Simulation summary

## amorphous InGaZnO4 quenched at 3 K/ps, Zn atom (neighbours O at 1.93, 1.95 and 2.10 Å; H at 1.60 Å; nearest metal Ga at 2.78 Å; 1.6 Å from the defect) at interstitial H (charge -1; as H on metal; nearest metals Zn at 1.6 Å, Ga at 2.0 Å, Zn at 2.2 Å, Zn at 2.8 Å and Ga at 2.9 Å)
HSE06 ΔSCF on r2SCAN geometries results
remark: not checked against measurements; a learned potential made the glass; usually not the lowest form at this charge; without the cell's charged background, about 0.2 eV higher per unit of positive charge
Zn 2p BE shift vs. mean Zn BE of the defect-free film: 0.19 eV